First-principles data

formula & space group & system & functional & remark & result \\
\hline
Sn at the Σ5 (310)[001] symmetric tilt boundary in body-centred cubic Mo & - & occupying Mo lattice sites, 6.37 solutes per nm² & r2SCAN + Landauer transport & this method missed its lab check on pure metals' clean boundaries; the solute changed the boundary's structure; may not be converged & additional specific resistance due to the solute 0.441 fΩ m²; area-specific resistance 1.11 fΩ m²; average electron reflection coefficient 57.6 %; area-normalised Landauer conductance, G/A 0.5197 ×10¹⁵ S/m² \\
W at the coincidence interface between Cu(111) and bcc Ta(110) & - & Γ = 1/0.78 atoms/nm², 14:10 interface supercell, twisted by 10.2°, Ta lattice strained 3.1% and -2.7% & RPBE & not checked against measurements; an idealized interface, with no sites tried inside the Ta & E$_{seg}$ at the most favorable segregation site, relative to a substitutional site in bulk Cu (negative if bound) -1.15 eV \\
Sc_Al at the 180° domain wall parallel to (10$\bar{1}$0) in hexagonal wurtzite AlN & - & inversion domain boundary of zigzag IDB* type, charge state 0, wall area per defect 185 Å², wall advancing as a flat plane & LDA on r2SCAN+rVV10 geometries & not checked against measurements & energy barrier for the DW to step through the point defect, easy direction of motion 5.640 eV; harder-direction activation barrier for a domain-wall step across the defect 5.774 eV; overall barrier to wall passage through the defect, lower-barrier direction 5.892 eV; overall DW propagation barrier across the defect site (harder direction) 5.896 eV; energy barrier for moving the defect-free domain wall over the same wall area 5.791 eV \\
CH$_3$C(O)CHC(O)CHO* + O* -> CH$_3$C(O)CHC(O)CO* + OH* on Cu (111) & - & - & r2SCAN+rVV10//rev-vdW-DF2 & the same calculation in rev-vdW-DF2 missed its lab check; the barrier may be too low, as DFT didn't follow the whole path & ΔE‡ from the separately adsorbed reactants 1.31 eV \\
4H-SiC & P6$_3$mc & complex formed by a C monovacancy and a F-for-C substitution, 4H polytype, charge +2, spin 1/2, on the quasi-cubic site of C and the quasi-cubic site of C, about C1 symmetry, nucleus: Si with 3 C at 1.86 to 1.91 Å and 1 Si at 2.60 Å, 3.2 Å from the atom with the most spin & HSE & - & net unpaired spin inside the atomic Voronoi polyhedron 0.192 electrons; integrated s spin density inside the atomic PAW sphere 0.024 electrons; p-projected spin magnetization within the atom's PAW sphere 0.072 electrons; d-projected spin magnetization within the atom's PAW sphere 0.006 electrons \\
amorphous SiOₓ with x = 1.5 (modelled as Si44O66) & - & reaction Si-Si + H2O → Si-OH + H-Si of one molecule with one Si-Si bond, lowest found in a search over such bonds & rev-vdW-DF2 on r2SCAN+rVV10 geometries & the same calculation in r2SCAN+rVV10 missed its lab check on reaction energies; the glass is a bond-switching model & energy of reaction from the separated gas molecule and glass, negative when energetically favored -1.26 eV \\
the reaction CNH* → NH* + C* on N-terminated ε-TaN(10-11) & - & - & optB88-vdW//rev-vdW-DF2 & the same calculation in rev-vdW-DF2 missed its lab check & activation barrier relative to the adsorbed reactant 1.38 eV \\
gaseous HfO(OH)2 & - & name: dihydroxooxohafnium & binary-encounter-Bethe (BEB) theory on Hartree-Fock orbitals with an ωB97M-V threshold & not checked against measurements; Hartree-Fock's electronic state may differ from DFT's & electron-impact total ionization cross section (TICS) at 100 eV 9.37 Å²; electron-impact total ionization cross section (TICS) at 200 eV 7.95 Å²; electron-impact total ionization cross section (TICS) at 500 eV 4.92 Å²; electron-impact total ionization cross section (TICS) at 1000 eV 3.05 Å² \\
cubic In$_2$O$_3$ & - & vanadium-for-In substitution, on In bonded to 6 O at 2.19 Å on average, magnetization 1 μB per cell at charge +1 and 2 μB per cell at charge 0 & HSE & such energies were too low in their lab check & vertical optical transition energy for electron ionization at q = 0 1.35 eV \\
anatase-phase TiO$_2$ with 1 Ti replaced by Al and 1 O replaced by Cl in a cell of 16 formula units & - & lowest-energy config. found, stress σ = 0, s.g. P1 & GGA-PBEsol & not checked against measurements & lowest zone-center optical phonon frequency of the 48-atom cell without LO-TO splitting 65 cm-1; maximum zone-center optical frequency ω$_{max}$ for the 48-atom cell excluding LO-TO splitting 930 cm-1 \\
a shorted capacitor of tetragonal (P4mm) KNbO3 (001) between SrO-ended SrMoO3(001) electrodes & - & 17 cation planes thick, ending in NbO2, cubic perovskite SrMoO3 strained to fit the film, abrupt single-domain model, planes counted from the interface that the polarization points away from & r2SCAN+rVV10 & not checked against measurements & average cation Bader charge in cation layer 1 2.76 e; average cation Bader charge in cation layer 2 0.83 e; average cation Bader charge in cation layer 3 2.84 e; average cation Bader charge in cation layer 4 0.83 e; average cation Bader charge in cation layer 5 2.84 e; average cation Bader charge in cation layer 6 0.83 e \\
Si(001) surface covered with Si$_2$N$_2$O & - & Si dangling bond (backed by three Si, a centre of the Pb family) near the interface, 0.8 Å into the Si from interface 1, total charge +1, reaction: Si-H → bare Si + H in a nearby bond & HISS + transition-state theory with a kT/h prefactor & one path at one site in one model; the same calculation in HSE06 missed its lab check & decadic logarithm of the ZPVE-corrected rate constant of the reverse reaction in s⁻¹ at 125 °C 1.2; decadic logarithm of the ZPVE-corrected rate constant of the reverse reaction in s⁻¹ at 400 °C 6.2 \\
the aqueous oxidation of the Si-Ge bond of SiH-Ge at a corner of a ten-atom cage cut from silicon and capped with H, as on a (111) face, with Si elsewhere (a cluster model of SiGe) by H2O2 & - & 3 further explicit waters, etchant at 1 mol/L, an alternative to the lowest path found, one-step oxidation & ωB97M-V/C-PCM//B3LYP-D4 & this method missed its lab check; ωB97M-V's barriers for Ge and SiGe are far above those from measured etch rates & effective activation Gibbs energy at 25 °C (maximum rise above the lowest preceding minimum, reactants included) 152.7 kJ mol⁻¹ \\
C on O's site in a stack of amorphous HfO2 between Ru(0001) electrodes & - & 1.3 Å from the electrode's outer plane at interface 1, at a site bonded to 3 Hf + 1 Ru, 10.5×10¹³ per cm² & GGA-PBEsol & one site in one model; the defect moves or rebonds away from this site; includes another atom's leaving its site; includes a wider rearrangement of the stack; only its sign was checked against measurements & electron injection barrier shift (positive = EWF increase) 0.13 eV \\
one Ta atom filling a single Ti vacancy 4.7 Å beneath the Si-terminated (111) facet of TiSi$_2$ (C54) & - & axis convention a < b < c & rev-vdW-DF2 & the clean surface is partly reconstructed & height of Ta relative to the top atomic plane of the clean surface -4.69 Å; off-site relaxation distance of tantalum 0.01 Å; distance between Ta and the closest Si atom 2.58 Å; Bader charge of the tantalum atom 0.74 e; maximum host-atom displacement Δr$_{max}$ 0.05 Å \\
wurtzite AlN alloyed with In at 8.33% of cation sites, with In filling contiguous (0001) planes in turn & - & supercell of Al$_{44}$In$_4$N$_{48}$, σ$_{ij}$ = 0 for all components & GGA-PBEsol & the same calculation in r2SCAN+rVV10 missed its lab check & thickness-mode electromechanical coupling coefficient kt² 6.6 % \\
SiO2 on Si(001) (model 3) & - & Si atom (bonded to 1 O at 1.64 Å and 3 Si at 2.32 to 2.35 Å; 2.9 Å from the defect's centre; 2.4 Å into the Si from the interface) at a regular Si-Si bond with added F (charge +1; 0.6 Å into the Si from the interface) in a stack & HSE06 ΔSCF & atoms' shifts narrowly missed their lab check; one small model of the interface; the passivant doesn't stay bonded at the defect; the named bond stays whole, and another breaks; the frozen core made Si's shifts 12% too large in test molecules & ΔE$_B$(Si 2p) referenced to the mean E$_B$ inside the Si without the defect 0.90 eV \\
Cu2O(100) with 5.6 bridging OH per nm² (a model of copper's native oxide) & - & reaction O-H* + Ru(EtCp)2 → O-Ru(EtCp)* + EtCpH (Ru(EtCp)2 = bis(ethylcyclopentadienyl)ruthenium), 1.43 nm² cell & optB88-vdW//r2SCAN+rVV10 & not checked against measurements & ΔE$_{rxn}$ (separated reactants → adsorbed products) 0.25 eV; net reaction energy with reactants and products at infinite separation 1.30 eV; overall energy change from isolated reactants to isolated products (with annealing of the surface) 1.10 eV; ΔE$_{des}$ (gaseous product) 1.05 eV \\
iPrOH adsorbed on hydroxylated hexagonal La2O3(0001), with 10.0 OH per nm² & - & molecularly adsorbed at 0.83 per nm² & HSE06-D3//r2SCAN+rVV10 & not checked against measurements; one of several forms of this termination; the surface is metastable, as it has a lower form & E$_{slab}$+ads − E$_{slab}$ − E$_{ads}$,free -1.21 eV \\
gaseous SrCp2⁺ & - & doublet, cation of: bis(cyclopentadienyl)strontium & ωB97X-D3(BJ) & - & Hirshfeld charge on Sr 0.83 e; least positive Hirshfeld charge on one cyclopentadienyl ligand -0.16 e; most positive Hirshfeld charge on one cyclopentadienyl ligand 0.33 e; unpaired spin population on strontium from Hirshfeld analysis 0.03; lowest Hirshfeld spin population on one cyclopentadienyl ligand 0.12; highest Hirshfeld spin population on one cyclopentadienyl ligand 0.84 \\
free-standing (0001) film of 8 cation layers cut from layered hexagonal (P63/mmc) ZnO & - & indices based on a 3.4 × 3.4 × 4.4 Å unit cell, bare surfaces & r2SCAN+rVV10 & not checked against measurements & diagonal component of the surface stress tensor along the 3.42 Å cell edge (tension positive) 2.94 N/m; in-plane surface stress normal to the 3.42 Å lattice vector (positive = tensile) 2.93 N/m; absolute in-plane shear surface stress parallel to the 3.42 Å cell edge 0.01 N/m \\
Si$_2$N$_2$O (amorphous surface, NH$_2$: 1.7 nm⁻², OH: 3.4 nm⁻², NH: 3.4 nm⁻²) & - & band of the O-H stretch of OH bonded to Si (the lower in wavenumber of 2 such; one mode per cell), supercell cross-section 1.2 nm² & r2SCAN+rVV10 & such values missed their lab check in r2SCAN+rVV10; one small patch, and a learned potential made the glass & harmonic frequency 3750 cm-1; fundamental frequency in the Morse oscillator model 3555 cm-1; harmonic band position after H → D exchange 2730 cm-1 \\
non-crystalline SiO$_2$ with 4.1 surface OH groups per square nanometer & - & bis(ethylcyclopentadienyl)ruthenium adsorbed on a full inhibitor layer of acetic acid (bound by AcOH + OH* → C2H3O2* + H2O; 3.4 per nm²), less one molecule per cell,, simulation cell cross-section 1.45 nm² & r2SCAN+rVV10 & one patch of a glass that a learned potential made; the slab has a lower form & closest approach of the molecule's H to any surface O atom 2.55 Å; Δz of the precursor's Ru from the undisturbed layer's top heavy atom, positive above it 0.5 Å; Q$_{Bader}$(adsorbate) 0.02 e \\
reaction W((CH3)3CN)2(N(CH3)2)2(g) + Si2H6(g) → WSi2(s) + 2 CH3C(CH2)CH3(g) + 2 CH3NCH2(g) + 2 H2(g) + 2 NH3(g) & - & - & ωB97M(2) with measured sublimation enthalpies and rev-vdW-DF2's formation energy of the solid & the same calculation in ωB97M-V missed its lab check & Δ$_r$H(298 K) 1.25 eV \\